Simulation summary

Within r²SCAN, NaYbF3 [Pm-3m] (remark: 4f levels left out) is found to have a median energy of the optical transitions of 15.08 eV.
c-BN was studied in HSE06+BSE, where its median energy of the optical transitions equals 11.38 eV.
tetragonal Al$_4$As$_3$Sb [P$\bar{4}$m2] was studied in r²SCAN+rVV10, where its median energy of the optical transitions equals 4.537 eV.
Within r²SCAN, rock-salt SnTe [Fm-3m] is found to have a median energy of the optical transitions of 1.431 eV.
Cs2GeClBr3 [Immm] was studied in r²SCAN, where its median energy of the optical transitions equals 5.812 eV.
Within GGA-PBEsol, monoclinic Ge$_2$S$_3$Te [C2] (uniaxial strain ∥ [010]: -0.5%) is found to have a median energy of the optical transitions of 4.482 eV, an energy relative to the unstrained cell of 0.086 meV/atom and a uniaxial stress, positive in tension of -0.092 GPa.
Ca2AlTaO6 [Fm-3m] was studied in r²SCAN, where its median energy of the optical transitions equals 8.680 eV.
Within revTPSS, high-pressure clinoenstatite (MgSiO3) [C2/c] (+2% biaxial strain in the (100) plane, other dimensions held) is found to have a median energy of the optical transitions of 12.39 eV.